Computed values

compound & symmetry & case & method & remark & result \\
\hline
Ta4N5 & I4/m, tetragonal & dilute limit of Si doping & r2SCAN meta-GGA & it replaces Ta; with a chemical potential of -1.7 eV for the replaced atom & heat of solution from its element 1.13 eV \\
Nb5Se4 & I4/m & dilute Si solute & r2SCAN meta-GGA & it replaces Se; with a chemical potential of -1.76 eV for the replaced atom & heat of solution from its element -1.03 eV \\
γ-titanium monoaluminide & P4/mmm, tetragonal & dilute limit of Ni doping & r2SCAN meta-GGA & it replaces Al; with a chemical potential of -0.74 eV for the replaced atom & heat of solution from its element -0.45 eV \\
L10 GaMn & P4/mmm, tetragonal & dilute limit of Sn doping & r2SCAN meta-GGA & it replaces Ga; with a chemical potential of -0.36 eV for the replaced atom & heat of solution from its element 0.48 eV \\
Y8Si11 & Imm2 & dilute B solute on Si's site & r2SCAN meta-GGA & with a chemical potential of -0.2 eV for the replaced atom & heat of solution from its element 0.16 eV \\
Hf5Te4 & I4/m, tetragonal & dilute limit of Mn doping & r2SCAN meta-GGA & it replaces Hf; with a chemical potential of -0.25 eV for the replaced atom & heat of solution from its element 0.56 eV \\
HfTiN2 & P4/mmm & dilute Ta solute & r2SCAN meta-GGA & it replaces Hf; with a chemical potential of -2.08 eV for the replaced atom & heat of solution from its element -0.62 eV \\
Sn4Ni3 & C2/m, monoclinic & dilute limit of Nb doping & r2SCAN meta-GGA & it replaces Sn; with a chemical potential of 0.0 eV for the replaced atom & heat of solution from its element 0.72 eV \\
Zr3Te & I-4, tetragonal & dilute limit of Si doping & r2SCAN meta-GGA & it replaces Te; with a chemical potential of -2.31 eV for the replaced atom & heat of solution from its element -2.45 eV \\
A15 Nb3Al & Pm-3n & dilute Si solute & r2SCAN meta-GGA & it replaces Al; with a chemical potential of -1.05 eV for the replaced atom & heat of solution from its element -1.79 eV \\
γ′-AlCu3 & - & dilute limit of Ag doping & r2SCAN meta-GGA & it replaces Cu; with a chemical potential of -0.07 eV for the replaced atom & heat of solution from its element 0.58 eV \\
Heusler Rh2CuSn & Fm-3m & dilute Mn solute & r2SCAN meta-GGA & it replaces Cu; with a chemical potential of -0.35 eV for the replaced atom & heat of solution from its element -1.33 eV \\
layered perovskite distrontium iridium tetroxide & - & dilute limit of Al doping & r2SCAN meta-GGA & it replaces Ir; with a chemical potential of -0.06 eV for the replaced atom & heat of solution from its element -6.42 eV \\
L10 iron palladium & P4/mmm, tetragonal & dilute limit of Si doping & r2SCAN meta-GGA & it replaces Fe; with a chemical potential of -0.02 eV for the replaced atom & heat of solution from its element -1.02 eV \\
Mo2C & Pbcn & dilute Ag solute & r2SCAN meta-GGA & it replaces Mo; with a chemical potential of -0.08 eV for the replaced atom & heat of solution from its element 2.69 eV \\
Nb2B3 & Cmcm, orthorhombic & dilute Sc at the Nb position (ScNb) & r2SCAN meta-GGA & with a chemical potential of -1.39 eV for the replaced atom & heat of solution from its element -2.40 eV \\
AlTi8C4 & I4/m, tetragonal & dilute limit of Cu doping & r2SCAN meta-GGA & it replaces Al; with a chemical potential of -0.95 eV for the replaced atom & heat of solution from its element 0.46 eV \\
Au2SrSi2 & I4/mmm, tetragonal & dilute limit of Mg doping & r2SCAN meta-GGA & it replaces Au; with a chemical potential of -0.38 eV for the replaced atom & heat of solution from its element -0.41 eV \\
elemental bismuth & C2/m, monoclinic & dilute limit of La doping & r2SCAN+rVV10 & it replaces Bi & heat of solution from its element -1.77 eV; change of volume 7.7 Å³ per solute atom \\
PtZrGe & Pnma, orthorhombic & dilute limit of Ag doping & r2SCAN meta-GGA & it replaces Pt; with a chemical potential of -1.44 eV for the replaced atom & heat of solution from its element 0.51 eV \\
Al2Ta3C & P4132, cubic & dilute limit of Cu doping & r2SCAN meta-GGA & it replaces Al; with a chemical potential of -0.42 eV for the replaced atom & heat of solution from its element -0.23 eV \\
L12 Fe3Ga & Pm-3m & dilute Ir solute & r2SCAN meta-GGA & it replaces Fe; with a chemical potential of -0.14 eV for the replaced atom & heat of solution from its element -0.53 eV \\
Co3Fe & Fm-3m, cubic & dilute limit of Cu doping & r2SCAN meta-GGA & it replaces Fe; with a chemical potential of -0.44 eV for the replaced atom & heat of solution from its element 0.22 eV \\
ordered Hf0.25Ti0.75N & Pm-3m, cubic & dilute limit of Al doping & r2SCAN meta-GGA & it replaces Hf; with a chemical potential of -2.08 eV for the replaced atom & heat of solution from its element -0.68 eV \\
kagome Sn2Fe3 & - & dilute limit of Cu doping & r2SCAN meta-GGA & it replaces Fe; with a chemical potential of 0.0 eV for the replaced atom & heat of solution from its element 0.13 eV \\
monostrontium ruthenate & I4/mcm, tetragonal & dilute limit of W doping & r2SCAN meta-GGA & it replaces Ru; with a chemical potential of -1.12 eV for the replaced atom & heat of solution from its element -5.65 eV \\
Al3Ru4B2 & P4/mmm, tetragonal & dilute limit of Co doping & r2SCAN meta-GGA & it replaces Ru; with a chemical potential of -0.92 eV for the replaced atom & heat of solution from its element -0.53 eV \\
B2 ScAl & Pm-3m & dilute Co solute & r2SCAN meta-GGA & it replaces Al; with a chemical potential of -0.76 eV for the replaced atom & heat of solution from its element -0.67 eV \\
ThCr2Si2-type Co2SrSi2 & - & dilute limit of As doping & r2SCAN meta-GGA & it replaces Si; with a chemical potential of -1.01 eV for the replaced atom & heat of solution from its element -1.34 eV \\
NiLaBN & P4/nmm, tetragonal & dilute limit of Al doping & r2SCAN meta-GGA & it replaces B; with a chemical potential of -0.64 eV for the replaced atom & heat of solution from its element 0.12 eV \\
AlNi2Er2 & Immm, orthorhombic & dilute limit of Si doping & r2SCAN meta-GGA & it replaces Al; with a chemical potential of -1.07 eV for the replaced atom & heat of solution from its element -1.62 eV \\
tetrapalladium sulfide & P-421c, tetragonal & dilute limit of Cu doping & r2SCAN meta-GGA & it replaces Pd; with a chemical potential of -0.01 eV for the replaced atom & heat of solution from its element 0.10 eV \\